LiAlS2 (I-42d) was studied in PET-OMAD-S (machine-learned potential), where its bulk modulus equals 46 GPa.
Ba2CsO6At (R-3) was studied in HISS, where its bulk modulus equals 47 GPa.
Pd4SO3 (I-42m) was studied in GGA-PBEsol, where its bulk modulus equals 158 GPa.
HgNaCsS2 (I-4m2) was studied in vdW-DF-C09, where its bulk modulus equals 28 GPa.
PdRb2F6 (P-3m1) was studied in vdW-DF2, where its bulk modulus equals 30 GPa.
SrIn2Se4 (I422) was studied in PET-OMat-S (machine-learned potential), where its bulk modulus equals 26 GPa.
TaTiW3 (I4mm) was studied in GGA-PBEsol, where its bulk modulus equals 242 GPa.
Within GGA-PBEsol, Sn3LaP4 (Pm-3m) is found to have a bulk modulus of 75 GPa.
Within GGA-PBEsol, Ag2BaSiS4 (I222) is found to have a bulk modulus of 50 GPa.
Within GGA-PBEsol, Cu2LiNaBr4 (I222) (remark: doubtful: it relaxed to a cell whose proportions differ from the given one's by over 8%) is found to have a bulk modulus of 14 GPa.
In3TePS (P3m1) was studied in GGA-PBEsol, where its bulk modulus equals 66 GPa.
Within PET-OMAD-S (machine-learned potential), Zn2BeMgTe4 (R3m) is found to have a bulk modulus of 46 GPa.
Hg3Se2Te (P3m1) was studied in optPBE-vdW, where its bulk modulus equals 38 GPa.
Within GGA-PBEsol, Hg4MgSe5 (I-4) is found to have a bulk modulus of 50 GPa.
Y2Sc2InN5 (R3m) was studied in GGA-PBEsol, where its bulk modulus equals 186 GPa.
Within HSE, VMoCr2N4 (P3m1) is found to have a bulk modulus of 370 GPa.
CuIrCaSi2 (I-4m2) was studied in HSE, where its bulk modulus equals 123 GPa.
Within GGA-PBEsol, CuGeAsS (R3m) is found to have a bulk modulus of 78 GPa.
GaCo3Sc2 (R-3m) was studied in GGA-PBEsol, where its bulk modulus equals 157 GPa.
Be3MgP2N6 (P1) was studied in PET-OMAD-S (machine-learned potential), where its bulk modulus equals 200 GPa.
GaNiW (P-62m) was studied in GGA-PBEsol, where its bulk modulus equals 232 GPa.
Ca2SiSe2S2 (Cc) was studied in GGA-PBEsol, where its bulk modulus equals 39 GPa.
Ti2Si3C5 (P3m1) was studied in GGA-PBEsol, where its bulk modulus equals 197 GPa.
Within PET-OMAD-S (machine-learned potential), barium metatantalate (C2/m) is found to have a bulk modulus of 89 GPa.